When IrBi2 [Pnnm] is calculated with r2SCAN+rVV10, the volume is 25.0 Å3/atom.

When hexagonal RbAs<sub>4</sub>O<sub>6</sub>I [P6/mmm] is calculated with r2SCAN+rVV10, the volume is 18.6 Å3/atom.

We ran r²SCAN on hexagonal Ca<sub>2</sub>Cu<sub>2</sub>AsP [P-6m2] and found that its volume is 19.1 Å3/atom.

When rhombohedral Na<sub>3</sub>PbF<sub>6</sub> [R3] is calculated with r²SCAN, the volume is 14.6 Å3/atom.

When monoclinic Sc<sub>2</sub>NiSn<sub>2</sub> [C2/m] is calculated with r²SCAN, the volume is 20.4 Å3/atom.

We ran r²SCAN on LiCa2RuO6 [P21/c] and found that its volume is 11.2 Å3/atom.

We ran r2SCAN+rVV10 on trigonal Ag<sub>2</sub>RhBr<sub>6</sub> [P-31m] and found that its volume is 26.5 Å3/atom.

When Na2LiGdI6 [C2] is calculated with r2SCAN+rVV10, the volume is 36.3 Å3/atom.

When PdIn6Bi2 [P-62m] is calculated with r2SCAN+rVV10, the volume is 26.1 Å3/atom.

We ran r2SCAN+rVV10 on monoclinic NaTlAc<sub>2</sub>Te<sub>4</sub> [P2/m] and found that its volume is 38.3 Å3/atom.

When orthorhombic Ca<sub>3</sub>Ga<sub>8</sub>Al<sub>3</sub> [Immm] is calculated with r²SCAN, the volume is 19.3 Å3/atom.

We ran r²SCAN on orthorhombic Ca<sub>2</sub>Pd<sub>2</sub>Sn [Immm] and found that its volume is 22.9 Å3/atom.